Computed values

gas-phase reaction Ni(CO)3(PH3) → Ni(CO)2(PH3) + CO | a collision-limit estimate on r2SCAN-D4//PBE0-D3(BJ) (remark: not checked against measurements) | common logarithm of an upper bound on the high-pressure-limit rate constant in s⁻¹ at 200 °C 2.2 | common logarithm of an upper bound on the high-pressure-limit rate constant in s⁻¹ at 300 °C 5.0 | common logarithm of an upper bound on the high-pressure-limit rate constant in s⁻¹ at 400 °C 7.0
gas-phase reaction BF3(NH2Me) → BF3 + MeNH2 | a collision-limit estimate on ωB97M-V//PBE0-D3(BJ) (remark: not checked against measurements) | common logarithm of an upper bound on the high-pressure-limit rate constant in s⁻¹ at 200 °C 6.5 | common logarithm of an upper bound on the high-pressure-limit rate constant in s⁻¹ at 300 °C 8.6 | common logarithm of an upper bound on the high-pressure-limit rate constant in s⁻¹ at 400 °C 9.9
gas-phase reaction CoCl2(NH2Me) → CoCl2 + MeNH2 | a collision-limit estimate on PBE0-D3(BJ) (remark: not checked against measurements) | common logarithm of an upper bound on the high-pressure-limit rate constant in s⁻¹ at 200 °C 3.6 | common logarithm of an upper bound on the high-pressure-limit rate constant in s⁻¹ at 300 °C 5.9 | common logarithm of an upper bound on the high-pressure-limit rate constant in s⁻¹ at 400 °C 7.5
gas-phase reaction SiCl3(iPr-amd) → SiCl3 + iPr-amd, iPr-amd: N,N'-diisopropylacetamidinato | a collision-limit estimate on CCSD(T)//PBE0-D3(BJ) (remark: not checked against measurements) | common logarithm of an upper bound on the high-pressure-limit rate constant in s⁻¹ at 200 °C -25.0 | common logarithm of an upper bound on the high-pressure-limit rate constant in s⁻¹ at 300 °C -17.0 | common logarithm of an upper bound on the high-pressure-limit rate constant in s⁻¹ at 400 °C -11.3
gas-phase reaction Cu(hfac)(PH3) → Cu(hfac) + PH3, hfac: hexafluoroacetylacetonato | a collision-limit estimate on PBE0-D3(BJ) (remark: not checked against measurements) | common logarithm of an upper bound on the high-pressure-limit rate constant in s⁻¹ at 200 °C -0.3 | common logarithm of an upper bound on the high-pressure-limit rate constant in s⁻¹ at 300 °C 2.7 | common logarithm of an upper bound on the high-pressure-limit rate constant in s⁻¹ at 400 °C 4.7
gas-phase reaction RuCpMe(CO)2 → RuCp(CO)2 + Me | a collision-limit estimate on CCSD(T)//PBE0-D3(BJ) (remark: not checked against measurements) | common logarithm of an upper bound on the high-pressure-limit rate constant in s⁻¹ at 200 °C -7.8 | common logarithm of an upper bound on the high-pressure-limit rate constant in s⁻¹ at 300 °C -3.2 | common logarithm of an upper bound on the high-pressure-limit rate constant in s⁻¹ at 400 °C 0.1
the gas-phase reaction MoCp2H2 → MoCp2H + H | a collision-limit estimate on CCSD(T)//PBE0-D3(BJ) (remark: not checked against measurements) | common logarithm of an upper bound on the high-pressure-limit rate constant in s⁻¹ at 200 °C -14.8 | common logarithm of an upper bound on the high-pressure-limit rate constant in s⁻¹ at 300 °C -9.2 | common logarithm of an upper bound on the high-pressure-limit rate constant in s⁻¹ at 400 °C -5.3
gas-phase reaction InMe(NH2)2 → In(NH2)2 + Me | a collision-limit estimate on ωB97M-V//PBE0-D3(BJ) (remark: not checked against measurements) | common logarithm of an upper bound on the high-pressure-limit rate constant in s⁻¹ at 200 °C -12.4 | common logarithm of an upper bound on the high-pressure-limit rate constant in s⁻¹ at 300 °C -7.2 | common logarithm of an upper bound on the high-pressure-limit rate constant in s⁻¹ at 400 °C -3.5
the gas-phase reaction AlBr3(OH2) → AlBr3 + H2O | a collision-limit estimate on ωB97M(2)//PBE0-D3(BJ) (remark: not checked against measurements) | common logarithm of an upper bound on the high-pressure-limit rate constant in s⁻¹ at 200 °C 5.2 | common logarithm of an upper bound on the high-pressure-limit rate constant in s⁻¹ at 300 °C 7.1 | common logarithm of an upper bound on the high-pressure-limit rate constant in s⁻¹ at 400 °C 8.5
gas-phase reaction PCl2Br → PCl2 + Br | a collision-limit estimate on PBE0-D3(BJ) (remark: not checked against measurements) | common logarithm of an upper bound on the high-pressure-limit rate constant in s⁻¹ at 200 °C -11.5 | common logarithm of an upper bound on the high-pressure-limit rate constant in s⁻¹ at 300 °C -6.7 | common logarithm of an upper bound on the high-pressure-limit rate constant in s⁻¹ at 400 °C -3.3
gas-phase reaction Zn(acnac)2 → Zn(acnac) + acnac, acnac: 4-methylamino-3-penten-2-onato | a collision-limit estimate on ωB97M-V//PBE0-D3(BJ) (remark: not checked against measurements) | common logarithm of an upper bound on the high-pressure-limit rate constant in s⁻¹ at 200 °C -24.0 | common logarithm of an upper bound on the high-pressure-limit rate constant in s⁻¹ at 300 °C -16.1 | common logarithm of an upper bound on the high-pressure-limit rate constant in s⁻¹ at 400 °C -10.6
gas-phase reaction MoF5(hmds) → MoF5 + hmds, hmds: bis(trimethylsilyl)amido | a collision-limit estimate on CCSD(T)//PBE0-D3(BJ) (remark: not checked against measurements) | common logarithm of an upper bound on the high-pressure-limit rate constant in s⁻¹ at 200 °C -6.8 | common logarithm of an upper bound on the high-pressure-limit rate constant in s⁻¹ at 300 °C -1.8 | common logarithm of an upper bound on the high-pressure-limit rate constant in s⁻¹ at 400 °C 1.7
gas-phase reaction PMe2(OH) → PMe2 + OH | a collision-limit estimate on PBE0-D3(BJ) (remark: not checked against measurements) | common logarithm of an upper bound on the high-pressure-limit rate constant in s⁻¹ at 200 °C -24.7 | common logarithm of an upper bound on the high-pressure-limit rate constant in s⁻¹ at 300 °C -17.3 | common logarithm of an upper bound on the high-pressure-limit rate constant in s⁻¹ at 400 °C -12.0
gas-phase reaction Fe(CO)4(SMe2) → Fe(CO)4 + Me2S | a collision-limit estimate on r2SCAN-D4//PBE0-D3(BJ) (remark: not checked against measurements; a ground state's spin is unsure) | common logarithm of an upper bound on the high-pressure-limit rate constant in s⁻¹ at 200 °C 4.8 | common logarithm of an upper bound on the high-pressure-limit rate constant in s⁻¹ at 300 °C 7.4 | common logarithm of an upper bound on the high-pressure-limit rate constant in s⁻¹ at 400 °C 9.3
gas-phase reaction ZrCl2 → ZrCl + Cl | a collision-limit estimate on ωB97M(2)//PBE0-D3(BJ) (remark: not checked against measurements; a ground state's spin is unsure; spin-orbit coupling is treated only roughly) | common logarithm of an upper bound on the high-pressure-limit rate constant in s⁻¹ at 200 °C -42.4 | common logarithm of an upper bound on the high-pressure-limit rate constant in s⁻¹ at 300 °C -32.3 | common logarithm of an upper bound on the high-pressure-limit rate constant in s⁻¹ at 400 °C -25.1
gas-phase reaction SnMe3(OEt) → SnMe2(OEt) + Me | a collision-limit estimate on ωB97M(2)//PBE0-D3(BJ) (remark: not checked against measurements) | common logarithm of an upper bound on the high-pressure-limit rate constant in s⁻¹ at 200 °C -14.0 | common logarithm of an upper bound on the high-pressure-limit rate constant in s⁻¹ at 300 °C -8.4 | common logarithm of an upper bound on the high-pressure-limit rate constant in s⁻¹ at 400 °C -4.4